DFT results

According to r²SCAN, trigonal SrPt6B4 [No. 164] has an interband ε2 (3 eV) of 8.0 and an interband ε2 (5 eV) of 7.7.
According to r²SCAN, CaY2Ni4Al2 [C2/m] has an interband ε2 (0.5 eV) of 89, an interband ε2 (0.75 eV) of 49, an interband ε2 (1 eV) of 35, an interband ε2 (1.25 eV) of 23, an interband ε2 (1.5 eV) of 17 and an interband ε2 (2 eV) of 15.
At the r²SCAN level, Ti4O [Pmmm] shows an interband ε2 (3 eV) of 17 and an interband ε2 (5 eV) of 7.3.
According to r²SCAN, trigonal NaLaCu2P2 [No. 164] has an interband ε2 (3 eV) of 9.7 and an interband ε2 (5 eV) of 6.2.
According to r²SCAN, hexagonal Sr3WN3 [No. 176] has an interband ε2 (0.5 eV) of 6.1, an interband ε2 (0.75 eV) of 4.5, an interband ε2 (1 eV) of 4.4, an interband ε2 (1.25 eV) of 3.6, an interband ε2 (1.5 eV) of 1.9 and an interband ε2 (2 eV) of 1.7.
According to r²SCAN, SrCaY2In4 [R-3m] has an interband ε2 (0.5 eV) of 19, an interband ε2 (0.75 eV) of 18, an interband ε2 (1 eV) of 16, an interband ε2 (1.25 eV) of 19, an interband ε2 (1.5 eV) of 19 and an interband ε2 (2 eV) of 28.
At the r²SCAN level, tetragonal ScZrCr4 [No. 119] shows an interband ε2 (3 eV) of 16 and an interband ε2 (5 eV) of 8.8.
According to r²SCAN+rVV10, monoclinic Y6Ge2SiSe3 [No. 12] has an interband ε2 (3 eV) of 8.1 and an interband ε2 (5 eV) of 7.3.